DFT results

crystal & system & theory & remark & surface density of contacts between the film's Zr and the electrode's Ti [per nm²] & minimum d(Zr–Ti) across the interface (film Zr, electrode Ti) [Å] & mean contact distance d(Zr_film–Ti_electrode) [Å] \\
\hline
a shorted capacitor of polar (Pca21) Hf0.5Zr0.5O2 (001) between N-ended TiN(111) electrodes & 8 cation planes thick, ordered alloy, rock-salt TiN strained to fit the film, abrupt single-domain model, polarization counted from cubic fluorite, with 1/2 O added and 1/2 H added for each outermost cation at its top interface, polarized toward the top interface, at the interface that the polarization points away from & r2SCAN+rVV10 & not checked against measurements; an electrode reconstructed & 5.0 & 3.28 & 3.63 \\